First-principles data

compound  functional  remark  standard deviation of the (+2/0) charge transition level over sites [eV]  standard deviation of the (+2/0) charge transition level over sites, after any downhill hop in each charge state [eV]  standard deviation over sites of the +2/0 transition level, both charges at one site [eV]
V_O defect in amorphous InGaZnO4 with a low density of 4.75 g/cm³  DFT (r2SCAN)  a learned potential made the glass; not checked against measurements; the RPA puts such levels lower in energy  0.42  0.30  0.37